compound, space group, system, functional, remark, result, experiment
CoNiSi4(100), "Pmmn, No. 59", slab thickness = 5.7 Å, PBE, doubtful, density of states within about 0.2 eV of the Fermi level 0.504 states/eV per atom, -
Zn2HfO4, "Fd-3m, No. 227", "neutral V_O defect, 28-atom host supercell", PBE, -, mean outward shift of the defect site's first shell of neighbours -0.176 Å; largest shift of a host atom 0.560 Å, -
chalcopyrite AgGaS2, I-42d, "(110) surface, 4.0 Å film", LDA, -, electron affinity 4.08 eV, -
NbNi3, Pmmn, "(100) surface, 6.3 Å film", r2SCAN+rVV10, -, work function 4.82 eV, -
rhombohedral Al4C3, -, -, PBEsol, -, lattice constant a 3.339 Å; lattice constant c 24.99 Å, "a = 3.33, c = 24.98 Å (D7_1 type)"
Ba2ZrTiO6, Fm-3m, "neutral Ba vacancy, 40-atom cell", PBE, "doubtful: the moment doesn't fit the electron count, so bands are partly filled on this k-mesh", net spin moment of the cell 0.663 μB; largest spin moment on one atom 0.030 μB, -
diamond cubic Sn(001), -, "film thickness: 19.9 Å, termination: H", PBE, doubtful, density of states within about 0.2 eV of the Fermi level 0.023 states/eV per atom, -
EuSnN2, P3m1, -, PBE, doubtful, density of states within about 0.2 eV of the Fermi level 1.083 states/eV per atom; spin polarisation near the Fermi level 88.96 %, -